DFT results

alpha-cristobalite SiO2 (101) surface carrying 4.9 × 10¹⁴ single silanols/cm², band of the O-H stretch of weakly hydrogen-bonded OH bonded to Si (the higher in wavenumber of 2 such; 2 modes per cell) at the reacting site before the step O-H* + SiMe2(NMe2)2 → O-SiMe(NMe2)2* + CH4, in-plane cell area of 1.6 nm² | rev-vdW-DF2 (remark: such values missed their lab check in r2SCAN+rVV10) | harmonic band position averaged over modes with intensities as weights 3622 cm^-1